Computed values

According to HSE06, polar orthorhombic (Pca21) HfO2 with Y on 6.25% of the cation sites, Ce on 3.12% of the cation sites and compensating vacancies on 1.56% of the O sites (stress-free, one quasi-random Hf29Y2CeO63 cell, single domain, axis 1 the long one and 3 along the polarization as counted from fluorite) (remark: not checked against measurements) has a stiffness coefficient C44 of 89 GPa, a stiffness coefficient C55 of 78 GPa and a stiffness coefficient C66 of 115 GPa.
According to LDA, Ca/Ta co-substituted Pca2₁ HfO$_{2}$ (Ca on 3.12% of cation sites, Ta on 6.25% of cation sites) (stress-free, one quasi-random Hf29Ta2CaO64 cell, single domain, axis 1 the long one and 3 along the polarization as counted from fluorite) (remark: not checked against measurements) has a stiffness coefficient C44 of 94 GPa, a stiffness coefficient C55 of 100 GPa and a stiffness coefficient C66 of 141 GPa.
At the HSE06 level, polar orthorhombic (space group No. 29) HfO$_{2}$ with Sr on 3.12% of cation sites, compensating V_O on 1.56% and uncompensated V_O on 1.56% of O sites (stress-free, one quasi-random Hf31SrO62 cell, single domain, axis 1 the long one and 3 along the polarization as counted from fluorite) (remark: not checked against measurements) shows a stiffness coefficient C44 of 93 GPa, a stiffness coefficient C55 of 81 GPa and a stiffness coefficient C66 of 119 GPa.
According to r2SCAN, S-substituted polar orthorhombic HfO$_{2}$ (Pca2_1) with S on 1.56% of the anion sites (stress-free, Hf32O63S cell, single domain, axis 1 the long one and 3 along the polarization as counted from fluorite) (remark: not checked against measurements) has a stiffness coefficient C44 of 93 GPa, a stiffness coefficient C55 of 92 GPa and a stiffness coefficient C66 of 133 GPa.
According to HSE06, polar o-Hf$_{0.5}$Zr$_{0.5}$O$_{2}$ co-doped with cation-site Y (6.25%) and anion-site H (3.12%) (stress-free, one quasi-random Hf15Zr15Y2O62H2 cell, single domain, axis 1 the long one and 3 along the polarization as counted from fluorite) (remark: not checked against measurements) has a stiffness coefficient C44 of 91 GPa, a stiffness coefficient C55 of 81 GPa and a stiffness coefficient C66 of 119 GPa.
At the HSE06 level, polar orthorhombic (Pca21) ZrO2 with Si on 3.12% of the cation sites and Ce on 3.12% of the cation sites (stress-free, one quasi-random Zr30SiCeO64 cell, single domain, axis 1 the long one and 3 along the polarization as counted from fluorite) (remark: not checked against measurements) shows a stiffness coefficient C44 of 77 GPa, a stiffness coefficient C55 of 59 GPa and a stiffness coefficient C66 of 101 GPa.
According to HSE06, Y/Mo co-substituted Pca2₁ HfO$_{2}$ (Y on 6.25% of cation sites, Mo on 3.12% of cation sites) (stress-free, one quasi-random Hf29Y2MoO64 cell, single domain, axis 1 the long one and 3 along the polarization as counted from fluorite) (remark: not checked against measurements) has a stiffness coefficient C44 of 93 GPa, a stiffness coefficient C55 of 80 GPa and a stiffness coefficient C66 of 123 GPa.
According to r²SCAN+rVV10, nitrogen-doped polar orthorhombic HfO$_{2}$ (space group Pca2_1), N on 3.12% of anion sites, compensating V_O on 1.56% of O sites ((001) film at 0% biaxial strain, Hf32O61N2 cell, single domain, axis 1 the long one and 3 along the polarization as counted from fluorite) (remark: not checked against measurements) has a stiffness coefficient C44 of 93 GPa, a stiffness coefficient C55 of 94 GPa and a stiffness coefficient C66 of 131 GPa.
At the PBEsol level, polar orthorhombic (Pca21) HfO2 with Sc on 3.12% of the cation sites and P on 3.12% of the cation sites (stress-free, one quasi-random Hf30ScPO64 cell, single domain, axis 1 the long one and 3 along the polarization as counted from fluorite) (remark: not checked against measurements) shows a stiffness coefficient C44 of 84 GPa, a stiffness coefficient C55 of 79 GPa and a stiffness coefficient C66 of 117 GPa.
At the LDA level, Al/P co-substituted Pca2₁ Hf$_{0.5}$Zr$_{0.5}$O$_{2}$ (Al on 3.12% of cation sites, P on 3.12% of cation sites) (stress-free, one quasi-random Hf15Zr15AlPO64 cell, single domain, axis 1 the long one and 3 along the polarization as counted from fluorite) (remark: not checked against measurements) shows a stiffness coefficient C44 of 77 GPa, a stiffness coefficient C55 of 72 GPa and a stiffness coefficient C66 of 106 GPa.
According to HSE06, polar o-HfO$_{2}$ co-doped with cation-site V (12.5%) and anion-site N (6.25%) (stress-free, one quasi-random Hf28V4O60N4 cell, single domain, axis 1 the long one and 3 along the polarization as counted from fluorite) (remark: not checked against measurements) has a stiffness coefficient C44 of 82 GPa, a stiffness coefficient C55 of 35 GPa and a stiffness coefficient C66 of 88 GPa.
According to r²SCAN+rVV10, polar o-ZrO$_{2}$ co-doped with cation-site Y (3.12%) and anion-site Cl (1.56%) (stress-free, one quasi-random Zr31YO63Cl cell, single domain, axis 1 the long one and 3 along the polarization as counted from fluorite) (remark: not checked against measurements) has a stiffness coefficient C44 of 85 GPa, a stiffness coefficient C55 of 86 GPa and a stiffness coefficient C66 of 120 GPa.